## Ba3SrN4Cl2 in P1
GGA-PBEsol results
density of electronic states g(E) within roughly 0.4 eV on either side of the Fermi level: 0.387 states/eV per atom
GH: 21.94 GPa
Young's modulus (Voigt–Reuss–Hill average): 56.48 GPa
maximum phonon frequency at Γ (simulation cell): 1311 cm^-1
energy of mixing ΔE_mix (reference states: Sr2N2Cl and Ba2N2Cl, both in space group C2/c): 6.270 meV atom⁻¹
ν_VRH: 0.287

## orthorhombic Ru4La2SiGe3N2 in Amm2
BEEF-vdW results
density of electronic states g(E) within roughly 0.4 eV on either side of the Fermi level: 0.529 states/eV per atom

## orthorhombic InAlGa2P2Bi2 in Amm2
WC results
density of electronic states g(E) within roughly 0.4 eV on either side of the Fermi level: 0.111 states/eV per atom

## cubic TaFeSr2O6 in Fm-3m
GGA-PBEsol results
remark: not the ground state
density of electronic states g(E) within roughly 0.4 eV on either side of the Fermi level: 0.201 states/eV per atom
spin polarization ratio near the Fermi energy: -2.92 %
maximum phonon frequency at Γ (simulation cell): 818.4 cm^-1
largest single-site spin moment (m_max): 3.805 μB

## Cs4Mg2Pb2As3P in Fmm2
GGA-PBEsol results
density of electronic states g(E) within roughly 0.4 eV on either side of the Fermi level: 0.222 states/eV per atom

## orthorhombic AlTaB in Cmcm
GGA-PBEsol results
remark: doubtful: it relaxed to a cell whose proportions differ from the given one's by over 8%
density of electronic states g(E) within roughly 0.4 eV on either side of the Fermi level: 0.355 states/eV per atom

## orthorhombic ordered Mg0.5Zn1.5Cu in Cmmm
DFT-LDA results
density of electronic states g(E) within roughly 0.4 eV on either side of the Fermi level: 0.274 states/eV per atom

## orthorhombic Al3Fe2Mn in Cmmm
AM05 results
density of electronic states g(E) within roughly 0.4 eV on either side of the Fermi level: 0.738 states/eV per atom
largest single-site spin moment (m_max): 2.528 μB

## cubic Ru3Cr in Pm-3m
GGA-PBEsol results
density of electronic states g(E) within roughly 0.4 eV on either side of the Fermi level: 1.149 states/eV per atom
maximum phonon frequency at Γ (simulation cell): 264.3 cm^-1

## orthorhombic MoW2TiSi8 in Cmmm
GGA-PBEsol results
density of electronic states g(E) within roughly 0.4 eV on either side of the Fermi level: 0.246 states/eV per atom
GH: 171.9 GPa
Young's modulus (Voigt–Reuss–Hill average): 403.6 GPa
ν_VRH: 0.174
polycrystalline P-wave velocity: 7.577 km/s
aggregate shear-wave velocity VS: 4.761 km/s

## monoclinic Al3Zn2Mg in P2/m
GGA-PBEsol results
density of electronic states g(E) within roughly 0.4 eV on either side of the Fermi level: 0.342 states/eV per atom

## hexagonal GaFe3Si2 in P6/mmm, -1.6% biaxial strain in the (0001) plane
HSE03 results
density of electronic states g(E) within roughly 0.4 eV on either side of the Fermi level: 0.280 states/eV per atom
largest single-site spin moment (m_max): 2.553 μB
strain energy: 7.731 meV atom⁻¹
mean in-plane stress σ∥ (positive = tensile): -5.744 GPa